Relaxed structures from a DFT study of interstitial H near the interface of Si3N4 on GaN(1-100)

They can include metastable forms and reference structures, such as a clean host or a free molecule. Learned potentials proposed many of the starting structures, and made any amorphous part.

A periodic cell (Ga160H37N300Si100, net moment 1 μB), relaxed in HSE06:
597
Lattice="12.7344 10.3688 0 -12.7344 10.3688 0 -0.7444 -0.0573 24.4299" pbc="T T T"
H -5.023 9.899 -0.002
Ga 4.686 12.774 0.449
Ga -1.79 2.435 0.53
Ga -8.041 12.813 0.482
Ga -1.795 12.804 0.527
Ga -4.954 12.965 0.466
Ga 7.787 12.953 0.451
N 4.562 14.829 0.527
N -11.304 9.612 0.614
N 1.439 9.59 0.608
Ga 1.474 2.508 0.68
N -1.889 4.45 0.742
N 4.629 4.467 0.738
N -5.035 4.6 0.695
N 1.338 4.562 0.659
N -1.883 9.681 0.689
N 10.852 9.692 0.693
Ga 1.475 12.882 0.657
N -1.913 14.824 0.747
N 1.291 14.939 0.695
N -5.052 14.979 0.71
N 4.74 9.666 0.848
Ga -8.176 7.739 0.934
Ga -1.886 7.715 0.922
Ga 1.313 7.684 0.937
Ga 4.556 7.715 0.93
N -7.996 9.676 0.862
Ga -1.896 18.092 0.931
Ga 1.282 18.052 0.908
Ga -5.013 7.704 0.962
Ga 7.717 7.714 0.968
N -4.96 9.64 0.981
N 7.777 9.654 0.978
Ga -0.184 10.327 1.51
Ga 12.544 10.328 1.526
N -3.392 12.313 1.546
N -0.187 12.282 1.55
N 9.344 12.316 1.541
N -0.186 1.916 1.556
Ga 2.984 5.129 1.625
Ga -9.694 10.33 1.647
Ga 3.044 10.323 1.635
N -9.644 12.283 1.617
N -6.47 12.342 1.598
N 3.101 12.287 1.603
N 6.257 12.349 1.577
Ga 2.952 15.497 1.574
Ga -3.445 5.129 1.732
Ga -0.264 5.129 1.68
Ga -3.375 10.375 1.733
Ga 9.359 10.378 1.737
Ga -3.46 15.505 1.738
Ga -0.295 15.509 1.688
Ga 6.109 15.487 1.683
Ga 6.136 5.148 1.765
N -6.624 7.053 1.837
N -0.299 7.09 1.834
N 2.915 7.079 1.793
Ga -6.507 10.413 1.798
Ga 6.22 10.408 1.789
N 2.915 17.449 1.753
N -0.315 17.47 1.847
N -3.438 7.067 1.87
N 6.121 7.084 1.861
N -3.446 17.445 1.88
Ga -0.205 2.536 3.441
N -0.201 9.712 3.415
Ga -3.391 12.922 3.447
Ga -0.208 12.905 3.431
Ga 3.027 12.922 3.445
Ga 9.344 12.921 3.444
N 2.974 14.877 3.438
N -0.202 20.084 3.424
Ga 3.027 2.553 3.461
N -3.421 4.492 3.541
N -0.23 4.489 3.503
N 2.968 4.505 3.482
N -9.753 9.69 3.48
N 2.983 9.698 3.478
Ga -6.542 12.939 3.468
Ga 6.185 12.932 3.453
N -0.239 14.858 3.509
N 6.133 14.872 3.507
Ga -6.6 7.744 3.619
Ga -3.415 7.745 3.641
Ga 2.946 7.735 3.594
Ga -0.247 7.752 3.613
Ga 6.138 7.759 3.637
N -6.562 9.705 3.591
N -3.372 9.708 3.55
N 6.171 9.721 3.592
N 9.361 9.714 3.554
N -6.575 14.875 3.578
N -3.422 14.864 3.55
Ga -0.251 18.123 3.62
Ga 2.942 18.096 3.571
Ga 9.317 7.749 3.65
N -1.793 1.925 4.391
N 1.401 1.925 4.378
Ga 1.374 5.137 4.421
Ga -11.353 10.341 4.386
Ga -8.175 10.344 4.445
Ga -1.765 10.342 4.419
Ga 1.38 10.345 4.38
Ga 4.556 10.35 4.445
Ga 10.967 10.344 4.425
N -8.136 12.294 4.419
N -4.962 12.295 4.421
N -1.791 12.291 4.391
N 1.402 12.298 4.368
N 4.596 12.3 4.412
N 7.767 12.302 4.411
Ga 1.375 15.503 4.402
Ga 4.54 15.517 4.428
Ga -5.012 5.148 4.457
Ga -1.816 5.138 4.453
Ga 4.547 5.15 4.452
N -8.205 7.101 4.494
N -5.014 7.099 4.524
N -1.824 7.093 4.525
N 1.353 7.096 4.492
N 4.533 7.106 4.51
N 7.725 7.107 4.541
Ga -4.964 10.348 4.472
Ga 7.768 10.354 4.473
Ga -4.996 15.523 4.494
Ga -1.818 15.507 4.461
N -1.825 17.464 4.535
N 1.357 17.462 4.482
Ga 1.389 2.556 6.242
N -11.356 9.697 6.231
N 1.377 9.701 6.229
Ga 1.389 12.925 6.234
Ga -1.795 2.551 6.258
N -5.008 4.512 6.288
N -1.818 4.502 6.29
N 1.379 4.508 6.267
N 4.556 4.519 6.292
Ga -8.19 7.748 6.318
Ga -5.009 7.745 6.339
Ga -1.823 7.736 6.338
Ga 1.364 7.741 6.31
Ga 4.546 7.751 6.329
N -8.186 9.704 6.273
N -4.977 9.699 6.286
N -1.778 9.695 6.26
N 4.548 9.708 6.274
N 7.757 9.705 6.288
N 10.956 9.696 6.264
Ga -8.156 12.937 6.268
Ga -4.977 12.932 6.276
Ga -1.795 12.919 6.258
Ga 4.576 12.938 6.262
Ga 7.753 12.934 6.268
N -4.996 14.879 6.318
N -1.816 14.87 6.297
N 1.385 14.878 6.253
N 4.555 14.889 6.271
Ga -1.822 18.105 6.346
Ga 1.368 18.106 6.304
Ga 7.729 7.75 6.351
N -0.196 1.915 7.189
Ga -3.418 5.139 7.221
Ga -0.215 5.133 7.199
Ga 2.966 5.152 7.212
N -6.604 7.112 7.243
N -3.423 7.092 7.242
N -0.225 7.089 7.222
N 2.951 7.107 7.226
Ga -12.925 10.33 7.189
Ga -9.78 10.344 7.178
Ga -3.375 10.334 7.173
Ga -0.192 10.331 7.188
Ga 2.952 10.347 7.177
Ga 9.359 10.337 7.174
Ga -6.581 10.351 7.166
Ga 6.152 10.354 7.167
N -9.758 12.3 7.188
N -6.572 12.306 7.213
N -3.381 12.288 7.198
N -0.193 12.285 7.188
N 2.976 12.302 7.185
N 6.16 12.31 7.208
N 9.35 12.291 7.193
Ga -6.59 15.526 7.232
Ga -3.41 15.508 7.238
Ga -0.209 15.5 7.196
Ga 2.968 15.52 7.203
Ga 6.141 15.526 7.22
N -0.219 17.457 7.221
N 2.954 17.474 7.223
N 6.133 7.113 7.251
N -3.418 17.463 7.252
Ga -0.191 2.533 9.05
Ga -3.387 2.551 9.048
N -0.212 4.485 9.035
Ga -0.244 7.724 9.044
Ga -9.78 7.753 9.046
Ga 2.952 7.755 9.047
N -9.773 9.709 9.011
N -6.581 9.723 8.977
N -3.388 9.678 8.984
N -0.182 9.681 9.025
N 2.959 9.712 9.01
N 6.153 9.725 8.977
N 9.348 9.68 8.985
Ga -9.751 12.95 9.035
Ga -0.19 12.902 9.05
Ga 2.982 12.951 9.033
N -0.207 14.854 9.034
Ga -0.239 18.091 9.045
N -0.18 20.048 9.026
N -3.441 4.5 9.06
N 2.983 4.53 9.058
Ga -3.448 7.724 9.074
Ga -6.601 7.767 9.074
Ga 6.135 7.768 9.079
Ga -3.384 12.919 9.052
Ga -6.568 12.959 9.069
Ga 6.164 12.96 9.065
N -6.586 14.902 9.07
N -3.434 14.867 9.074
N 2.985 14.9 9.051
N 6.146 14.904 9.059
Ga -3.444 18.093 9.081
Ga -1.826 5.094 9.947
N -1.845 7.047 9.939
N 1.35 7.093 9.946
Ga -4.976 10.349 9.873
Ga -1.799 10.288 9.911
Ga 10.938 10.288 9.909
Ga -8.166 10.399 9.87
Ga 4.566 10.401 9.869
Ga 7.758 10.351 9.87
N -1.838 17.416 9.942
N 1.355 17.461 9.949
N -1.786 1.875 9.969
N 1.419 1.907 9.992
Ga 1.376 5.132 9.962
Ga -5.025 5.154 10.04
Ga 4.577 5.174 10.016
N -8.199 7.127 9.983
N -5.039 7.106 10.036
N 4.534 7.127 9.982
N 7.697 7.106 10.039
Ga -11.335 10.32 9.992
Ga 1.397 10.323 9.991
N -1.783 12.243 9.973
N -4.97 12.312 9.998
N 1.42 12.277 9.993
N 7.763 12.315 9.994
N -8.179 12.358 10.008
N 4.555 12.361 10.007
Ga -5.021 15.522 10.047
Ga -1.818 15.462 9.954
Ga 1.38 15.5 9.963
Ga 4.577 15.543 10.013
N -4.976 9.684 11.639
N 7.759 9.685 11.636
N -8.12 9.779 11.643
N 4.612 9.781 11.64
Ga 1.292 7.737 11.749
N -1.79 9.587 11.692
N 10.949 9.587 11.69
Ga -1.763 2.459 11.825
Ga 1.458 2.524 11.835
N -1.839 4.401 11.751
N 1.403 4.468 11.784
Ga -1.906 7.645 11.761
Ga -8.249 7.823 11.784
Ga 4.484 7.824 11.78
Ga -1.761 12.827 11.83
Ga 1.458 12.893 11.838
N -1.832 14.768 11.757
N 1.405 14.838 11.787
Ga -1.899 18.012 11.764
Ga 1.297 18.103 11.754
N -5.079 4.549 11.904
N 4.608 4.617 11.882
Ga -5.085 7.763 11.894
Ga 7.654 7.763 11.894
N -11.301 9.692 11.855
N 1.431 9.694 11.854
Ga -8.168 13.039 11.871
Ga -4.935 12.963 11.861
Ga 4.565 13.041 11.872
Ga 7.796 12.965 11.856
N -5.075 14.916 11.909
N 4.609 14.988 11.881
Ga -6.509 10.415 12.543
Ga 6.225 10.416 12.538
N -0.305 6.963 12.628
Ga -3.378 10.146 12.625
Ga 9.359 10.146 12.617
N -6.561 12.336 12.646
N 6.173 12.336 12.644
N -0.299 17.331 12.636
N -0.099 1.853 12.748
Ga -0.24 4.964 12.7
N 2.852 7.101 12.696
Ga -12.963 10.247 12.747
Ga -0.23 10.249 12.749
Ga -0.235 15.331 12.711
N 2.855 17.471 12.707
Ga -3.407 4.96 12.786
Ga 2.941 5.167 12.758
N -3.469 6.944 12.766
Ga -9.598 10.334 12.764
Ga 3.136 10.336 12.764
N -3.354 12.105 12.794
N 9.38 12.106 12.786
N -0.097 12.224 12.755
Ga -3.402 15.328 12.79
Ga 2.944 15.537 12.761
N -3.462 17.311 12.761
N -6.735 7.373 12.935
N 6 7.371 12.928
Ga -6.617 5.303 13.042
Ga 6.118 5.3 13.038
N -9.701 12.298 12.978
N 3.033 12.3 12.981
H 6.165 12.51 13.649
H -6.57 12.512 13.651
N -8.893 9.167 14.138
N 3.841 9.162 14.132
H -0.773 9.88 14.14
H -0.761 20.251 14.141
Si -10.064 7.982 14.231
Si 2.667 7.98 14.219
N -3.779 9.2 14.211
N 8.962 9.198 14.2
N -0.326 4.047 14.34
Si -0.304 7.426 14.292
Si 5.454 8.552 14.341
Si -0.297 17.789 14.302
N -3.448 3.882 14.368
N 3.166 4.35 14.41
Si -3.464 7.544 14.442
Si -7.281 8.557 14.351
N -6.366 9.973 14.37
N 6.369 9.968 14.362
N -3.435 14.252 14.373
N -0.32 14.42 14.355
N 3.17 14.722 14.413
Si -3.456 17.911 14.437
Si -3.159 2.193 14.505
Si -0.112 2.388 14.451
Si -3.154 12.563 14.514
Si -0.11 12.76 14.46
N 1.055 8.451 14.605
Si -9.825 13.037 14.644
Si 2.907 13.04 14.65
N 1.057 18.817 14.618
N -1.859 7.513 14.955
N -6.721 15.369 14.985
N 6.013 15.375 14.993
N -1.854 17.88 14.96
N -1.573 1.781 15.117
N -1.569 12.149 15.123
Si -4.862 10.047 15.19
Si 7.874 10.037 15.177
N 1.396 2.149 15.385
N 0.276 6.295 15.418
N 1.395 12.532 15.394
N 0.284 16.66 15.43
H -1.567 0.858 15.532
Si 4.47 4.431 15.521
N -4.323 6.325 15.489
H -1.561 11.23 15.548
Si 4.472 14.8 15.527
N -4.315 16.69 15.474
N -4.154 11.603 15.633
N 8.578 11.594 15.619
N 2.867 7.142 15.676
N 5.57 7.576 15.738
N 2.875 17.525 15.696
Si -3.575 4.683 15.85
Si -0.387 4.834 15.831
N -7.164 7.585 15.753
N -8.469 13.033 15.807
N 4.263 13.033 15.81
H -1.799 7.295 15.942
Si -3.561 15.056 15.854
Si -0.372 15.198 15.856
H -1.8 17.649 15.944
Si -5.984 6.316 16.034
Si 6.759 6.31 16.018
Si 1.268 7.452 16.087
Si 1.272 17.819 16.099
H -5.413 13.89 16.437
N -1.978 4.862 16.506
N 7.688 9.038 16.534
H 7.306 13.896 16.479
N -1.968 15.229 16.52
N -5.053 9.061 16.556
Si -8.54 7.124 16.696
Si 4.189 7.124 16.673
H -6.026 8.801 16.681
H 6.714 8.782 16.663
N -4.493 3.554 16.88
N -10.524 10.478 16.904
N 2.207 10.492 16.881
N -4.495 13.935 16.877
N 4.256 5.383 16.981
N 4.262 15.75 16.988
Si 1.604 1.752 17.123
H 1.556 4.853 17.094
Si 1.604 12.138 17.137
H 1.563 15.244 17.128
N 0.615 4.493 17.204
N 0.625 14.874 17.242
Si 8.63 12.24 17.285
Si -4.097 12.262 17.3
Si -8.328 12.624 17.472
Si 4.41 12.621 17.473
N 0.782 8.032 17.561
H -2.851 9.805 17.608
H 9.888 9.768 17.605
N 0.787 18.39 17.577
Si 1.019 9.735 17.844
N -6.137 6.275 17.897
N 6.62 6.255 17.86
Si 8.506 9.455 17.949
Si -11.71 9.72 17.865
N -0.71 9.954 17.937
N -0.706 20.306 17.948
N 3.823 8.123 18.044
Si -4.228 9.49 17.964
N -7.975 10.985 18.029
N 4.767 10.98 18.027
Si -1.896 5.347 18.116
N -8.893 8.108 18.084
Si -9.315 9.849 18.102
Si 3.408 9.865 18.083
N -9.911 12.905 18.125
N 2.834 12.898 18.139
Si -1.883 15.708 18.132
N 0.211 1.986 18.243
Si 5.379 5.109 18.233
N 5.613 13.668 18.236
N -2.659 2.103 18.272
N -1.836 7.038 18.315
N 7.714 11.026 18.294
N -5.022 11.059 18.317
N 0.223 12.372 18.27
N -2.651 12.49 18.286
N -7.15 13.675 18.264
Si 5.367 15.468 18.253
N -1.839 17.403 18.319
Si -0.661 8.222 18.471
Si -0.661 18.576 18.478
Si -1.258 1.038 18.695
Si 0.321 3.681 18.671
Si -1.249 11.421 18.709
Si 0.356 14.069 18.73
H 2.372 6.173 18.871
H 2.335 16.563 18.857
N -3.419 5.138 18.97
N -4.288 8.09 18.967
N 8.428 8.064 18.957
Si 6.188 10.636 19.025
Si -6.555 10.681 19.039
N -3.412 15.5 18.981
N -1.189 4.206 19.219
N -10.653 9.849 19.242
N 2.071 9.88 19.218
N -1.171 14.588 19.249
Si -5.893 7.531 19.277
Si 6.819 7.489 19.28
Si -2.801 3.514 19.394
Si -3.215 6.849 19.388
Si 3.431 7.044 19.387
N -6.702 9.038 19.421
N 6.011 8.995 19.41
Si -2.784 13.89 19.423
Si -3.218 17.211 19.391
Si 3.417 17.373 19.412
N 4.831 5.949 19.677
N 4.761 16.229 19.712
Si 2.733 2.924 19.829
N 1.497 4.161 19.871
H -5.234 4.356 19.896
Si 5.789 13.139 19.903
Si -7.004 13.192 19.947
Si 2.748 13.261 19.86
N 1.559 14.544 19.917
H -5.241 14.703 19.888
N -0.143 8.386 20.073
N -0.15 18.744 20.087
H 5.326 8.937 20.158
H -7.387 8.959 20.166
N -1.699 10.831 20.361
N 11.05 10.841 20.362
Si -11.255 8.929 20.523
Si 1.489 8.966 20.515
N 6.007 11.543 20.505
N -6.805 11.584 20.52
N 4.307 13.642 20.496
N -8.488 13.761 20.514
N -5.795 14.221 20.597
N 6.954 14.205 20.585
N -9.924 7.829 20.815
N 2.825 7.889 20.772
N -3.288 2.83 20.926
H -0.658 3.321 20.897
N -3.296 13.206 20.946
N -2.77 6.883 21.005
N -5.865 7.238 21.001
N 6.899 7.225 21.016
N -10.62 12.18 20.952
N 2.116 12.189 21.007
H -0.664 13.714 20.973
N -2.774 17.261 21.009
Si 4.74 4.932 21.108
Si 4.77 15.169 21.111
H -2.058 6.178 21.201
Si -0.859 9.518 21.166
H -2.066 16.553 21.216
Si -0.864 19.885 21.168
Si 1.696 5.069 21.323
H -5.8 6.275 21.287
H -9.97 11.484 21.285
H -5.589 16.655 21.298
H 2.788 11.541 21.394
Si 1.74 15.339 21.471
Si -2.124 1.711 21.554
N -0.638 2.55 21.557
Si -2.128 12.076 21.56
N -0.644 12.891 21.564
N 3.276 5.485 21.742
N -12.041 9.809 21.805
N 0.695 9.802 21.803
Si -4.733 13.612 21.884
Si 8.016 13.597 21.876
N 3.342 15.582 21.882
Si 0.944 2.245 22.096
Si 0.951 12.672 22.158
N 1.075 6.389 22.285
Si -6.866 11.388 22.315
Si 5.882 11.371 22.297
Si 2.682 7.299 22.418
Si -2.951 7.823 22.384
Si -5.797 8.267 22.445
N 1.153 16.747 22.364
Si -2.959 18.198 22.39
H -1.138 3.866 22.486
Si 6.937 8.266 22.45
N -1.758 9.056 22.524
H -1.189 14.272 22.478
Si 2.617 17.801 22.503
N -1.76 19.43 22.526
N 1.272 3.908 22.586
N -4.218 9.022 22.651
N 8.514 9.035 22.661
N -6.992 9.589 22.675
N 5.745 9.583 22.663
N 1.197 14.277 22.662
N -7.248 15.221 22.694
N 5.578 15.22 22.68
N -4.281 4.594 22.855
N -1.262 4.817 22.858
N -5.63 12.478 22.913
N 7.114 12.468 22.904
N -4.331 14.987 22.862
N -1.303 15.215 22.864
H 2.19 3.883 23.118
N 2.709 9.127 23.084
N -10.049 9.174 23.106
N -2.606 11.682 23.198
N 10.144 11.691 23.192
N -8.308 11.615 23.326
N 4.429 11.608 23.303
Si 0.308 5.265 23.428
Si -2.899 10.013 23.386
Si 1.255 10.049 23.373
Si 9.834 10.02 23.389
Si -11.511 10.076 23.389
Si 0.315 15.554 23.428
Si 4.073 15.656 23.434
Si 3.938 5.13 23.498
Si -5.737 5.327 23.52
Si -8.55 9.915 23.541
Si 4.176 9.899 23.519
Si -5.813 15.7 23.528
N 1.043 1.401 23.552
Si -2.772 5.143 23.57
N -5.833 7.023 23.644
N 1.05 11.736 23.566
Si -2.811 15.527 23.578
N -2.818 6.806 23.722
N 3.642 6.801 23.742
N -8.991 6.919 23.682
N 6.867 7.031 23.652
N -2.85 17.191 23.733
H 0.015 6.762 24.109
H 0.004 17.184 24.082
H 6.973 9.852 24.424
